Computed values

Task: estimate the ωB97M-V//ωB97X-D3(BJ) result for the gas-phase dissociation IrMe(CO)⁺ → IrMe⁺ + CO (remark: not checked against measurements; unsure, as CCSD(T) disagrees; includes a large, rough spin-orbit shift).
Answer: dissociation energy at 0 K 2.39 eV

Q: What does ωB97M-V//ωB97X-D3(BJ) give for loss of PF3 from gas-phase IrH(PF3)3⁺ to form IrH(PF3)2⁺ (remark: not checked against measurements)?
A: The dissociation energy at 0 K is 1.76 eV.

Task: estimate the ωB97M-V//ωB97X-D3(BJ) result for the gas-phase dissociation Zr(CH2SiMe3)Cl3⁻ → ZrCl3 + CH2SiMe3⁻ (remark: not checked against measurements).
Answer: dissociation energy at 0 K 3.62 eV

Q: What does ωB97M-V//ωB97X-D3(BJ) give for the gas-phase dissociation SiCl(OEt)⁺ → Si(OEt) + Cl⁺ (remark: not checked against measurements)?
A: The dissociation energy at 0 K is 8.72 eV.

Task: estimate the ωB97M-V//ωB97X-D3(BJ) result for the gas-phase dissociation HfMe(OMe)⁺ → HfMe⁺ + OCH3 (remark: not checked against measurements; spin-contaminated).
Answer: dissociation energy at 0 K 5.21 eV

Task: estimate the ωB97M-V//ωB97X-D3(BJ) result for the gas-phase dissociation AlMe(OMe)⁺ → Al(OMe)⁺ + CH3 (remark: not checked against measurements).
Answer: dissociation energy at 0 K 3.83 eV

Q: What does ωB97M-V//ωB97X-D3(BJ) give for the gas-phase dissociation GeH2(OMe2)⁻ (in loosely held pieces) → GeH2⁻ + Me2O (remark: not checked against measurements)?
A: The dissociation energy at 0 K is 0.23 eV.

Q: What does ωB97M-V//ωB97X-D3(BJ) give for the gas-phase dissociation NbMe5⁺ → NbMe4⁺ + CH3 (remark: not checked against measurements)?
A: The dissociation energy at 0 K is 0.24 eV.